Calculated properties

1. ordered Sn$_{0.5}$Si$_{0.5}$O$_{2}$ [I4$_{1}$md]: GGA-PBEsol electron band mass 0.28 mₑ
2. TiBiFe2O6 [R3]: GGA-PBE density of states N(E) averaged over approximately E$_{F}$ ± 0.2 eV 0.742 states/eV per atom, spin polarization near the Fermi level 23.44 %, maximum spin magnetic moment on a single atom 3.377 Bohr magnetons
3. WMo$_{2}$S$_{6}$ [Cm], (001)-plane biaxial strain: -1.5%: PET-MAD-S 1.6+D3(BJ) (machine-learned potential) mean atomic volume 17.4 Å3/atom
4. EuCo3Si2 [Imma]: PBE+U heat of formation -0.47 eV/atom
5. Zr3HfTi4Si8 [Pmm2]: r²SCAN (remark: doubtful: it includes the strain energy of another functional's geometry) heat of formation -0.50 eV/atom
6. L12 MnPd3 [Pm-3m]: SevenNet-0 (machine-learned potential) polycrystalline shear modulus in the Voigt-Reuss-Hill approximation 36.91 GPa, Young's modulus E in the Hill approximation 97.65 GPa, elastic stiffness coefficient c$_{11}$ 115.8 GPa, elastic stiffness coefficient c$_{12}$ 79.89 GPa, elastic stiffness coefficient c$_{44}$ 59.52 GPa
7. FePt2Ni [P4/mmm]: GGA-PBEsol (remark: doubtful) density of states N(E) averaged over approximately E$_{F}$ ± 0.2 eV 0.824 states/eV per atom, mean Fermi velocity ⟨v$_{F}$⟩ 3.339 10⁵ m/s
8. MoTaSe$_{4}$ [P$\bar{6}$m2]: rev-vdW-DF2 heat of formation -0.73 eV/atom
9. VOCl$_{3}$ [P4$_{2}$/mnm], under 1.5 GPa: LDA calculated smallest direct gap 1.089 eV
10. GeSiCSn [R3m], -2% biaxial strain in the (0001) plane: PBE+D3(BJ) calculated electronic band gap 0.00 eV
11. CrCl$_{3}$, ultrathin sheet, biaxially strained in plane by -1.5%: GGA-PBEsol (remark: without LO-TO splitting) highest optical phonon frequency at Γ 390 cm-1
12. La$_{4}$ZnAs$_{4}$O [P$\bar{4}$3m]: SevenNet-l3i5+D3(BJ) (machine-learned potential) mean atomic volume 24.7 Å3/atom
13. PdHgPb4 [I422], -1% uniaxial strain along [001]: optB88-vdW density of states N(E) averaged over approximately E$_{F}$ ± 0.2 eV 0.410 states/eV per atom, strain energy E$_{s}$ 0.372 meV atom⁻¹, uniaxial stress σ (positive in tension) -0.470 GPa
14. ordered Mg$_{0.5}$Cd$_{0.5}$S [R$\bar{3}$m], (0001)-plane biaxial strain: +1.5%: PBE0@PBE calculated smallest direct gap 3.105 eV
15. MgCuAsCl [I$\bar{4}$m2]: r²SCAN density of states N(E) averaged over approximately E$_{F}$ ± 0.2 eV 0.380 states/eV per atom
16. ordered HfTa$_{0.5}$Nb$_{0.5}$C$_{2}$ [C2/m], (001)-plane biaxial strain: +1.5%: r²SCAN mean atomic volume 12.0 Å3/atom
17. Ag$_{2}$Pb [Fm$\bar{3}$m]: GGA-PBE minimum optical phonon frequency ω$_{min}$ at the Γ point (imaginary modes negative) 75.28 cm-1
18. rock-salt BaSe: HSE06@PBE calculated electronic band gap 2.81 eV [expt.: band gap 3.7 eV]
19. Ba$_{2}$AlTaO$_{6}$ [P4/mmm]: LAK mean atomic volume 13.2 Å3/atom
20. MoSi$_{3}$C$_{4}$ [P3m1]: GGA-PBEsol mean atomic volume 10.9 Å3/atom
21. LiFeP [P4/nmm], under uniaxial strain of +1.5% in the [110] direction: GGA-PBEsol mean atomic volume 13.2 Å3/atom
22. SiO$_{2}$ [P3$_{1}$21], under 9 GPa: GW (G₀W₀@PBE) calculated electronic band gap 9.35 eV [expt.: SiO2 (quartz, P3121) at ambient pressure: band gap 9.0 eV (approximate)]
23. ZrMoN$_{2}$ [C2/m], (001)-plane biaxial strain: +0.8%: GGA-PBEsol strain energy E$_{s}$ 1.592 meV atom⁻¹, mean biaxial stress (tension positive) 3.247 GPa
24. arsenopyrite-type RuSbS: GGA-PBEsol (remark: doubtful) electron band mass 0.63 mₑ
25. Ni6GeSi2 [P-62m]: GGA-PBEsol calculated density 8.071 g cm⁻³, mean nearest-neighbour distance 2.331 Å, lattice parameter a 6.434 Å, c-axis length 2.760 Å, Ni-site bond distance averaged over the first neighbor shell 2.517 Å
26. ordered W$_{0.5}$Mo$_{0.5}$ [Cmme], (010)-plane biaxial strain: -2%: EAM (force field) (remark: without LO-TO splitting) highest optical phonon frequency at Γ 293 cm-1
27. MgO [Fm$\bar{3}$m], +2.4% biaxial strain in (111), no Poisson relaxation: HSE06@PBE calculated smallest direct gap 5.656 eV [expt.: unstrained MgO (rock-salt, Fm-3m): band gap 7.8 eV (approximate)]
28. ordered W$_{0.75}$Mo$_{0.25}$S$_{0.5}$Se$_{1.5}$ [Pm], under uniaxial strain of +3% in the [010] direction: MACE-MPA-0+D3(BJ) (machine-learned potential) mean atomic volume 20.4 Å3/atom
29. Ga4Te2SeS [P3m1]: PBEsol+D3 (remark: doubtful: the gap is so narrow that the bands may be inverted) electron band mass 0.09 mₑ
30. ordered Mo$_{0.5}$W$_{0.5}$O$_{3}$ [P4/mmm], (001)-plane biaxial strain: +0.5%: GGA-PBE lattice parameter a 5.439 Å, c-axis length 3.824 Å, calculated density 5.517 g cm⁻³, mean nearest-neighbour distance 1.915 Å, minimum first-shell distance around O 1.912 Å, longest O bond length in the first coordination shell 1.927 Å
31. K$_{2}$WAuF$_{6}$ [Fm$\bar{3}$m]: GGA-PBEsol (remark: doubtful: a missing or small moment may come from starting with too little spin, or none) density of states N(E) averaged over approximately E$_{F}$ ± 0.2 eV 1.160 states/eV per atom
32. FeCoNi$_{2}$ [Pmm2], (001)-plane biaxial strain: -2%: GGA-PBE density of states N(E) averaged over approximately E$_{F}$ ± 0.2 eV 0.714 states/eV per atom, spin polarization near the Fermi level -53.94 %, maximum spin magnetic moment on a single atom 2.721 Bohr magnetons